DFT results

a 5-layer stack of MoS2 in AbA BcB CaC AcA CaC stacking (sites lettered from the bottom, anions in capitals) was studied in HSE06 on r²SCAN+rVV10 geometries (remark: not checked against measurements), where its electrostatic potential offset of layer 2 relative to layer 1 (averaged over each layer's atoms, layers labelled from the bottom) equals -43.6 mV, its electrostatic potential offset of layer 3 relative to layer 2 (averaged over each layer's atoms, layers labelled from the bottom) equals -52.0 mV, its electrostatic potential offset of layer 4 relative to layer 3 (averaged over each layer's atoms, layers labelled from the bottom) equals -1.3 mV and its electrostatic potential offset of layer 5 relative to layer 4 (averaged over each layer's atoms, layers labelled from the bottom) equals -6.5 mV.

Within rev-vdW-DF2, a 5-layer stack of WS2 in AbA CaC AbA BaB AcA stacking (sites lettered from the bottom, anions in capitals) (remark: not checked against measurements) is found to have an electrostatic potential offset of layer 2 relative to layer 1 (averaged over each layer's atoms, layers labelled from the bottom) of 68.5 mV, an electrostatic potential offset of layer 3 relative to layer 2 (averaged over each layer's atoms, layers labelled from the bottom) of -60.8 mV, an electrostatic potential offset of layer 4 relative to layer 3 (averaged over each layer's atoms, layers labelled from the bottom) of -0.7 mV and an electrostatic potential offset of layer 5 relative to layer 4 (averaged over each layer's atoms, layers labelled from the bottom) of -68.3 mV.

Within HSE06 on r²SCAN+rVV10 geometries, a 4-layer stack of BN in Ab Ca Ab Ba stacking (sites lettered from the bottom, anions in capitals) (remark: not checked against measurements) is found to have an electrostatic potential offset of layer 2 relative to layer 1 (averaged over each layer's atoms, layers labelled from the bottom) of -87.3 mV, an electrostatic potential offset of layer 3 relative to layer 2 (averaged over each layer's atoms, layers labelled from the bottom) of 112.3 mV and an electrostatic potential offset of layer 4 relative to layer 3 (averaged over each layer's atoms, layers labelled from the bottom) of -18.9 mV.

3L-WSe<sub>2</sub> in the AbA-BcB-CbC configuration (sites lettered from the bottom, anions in capitals) was studied in HSE06 on r²SCAN+rVV10 geometries (remark: not checked against measurements), where its electrostatic potential offset of layer 2 relative to layer 1 (averaged over each layer's atoms, layers labelled from the bottom) equals -36.5 mV and its electrostatic potential offset of layer 3 relative to layer 2 (averaged over each layer's atoms, layers labelled from the bottom) equals -7.7 mV.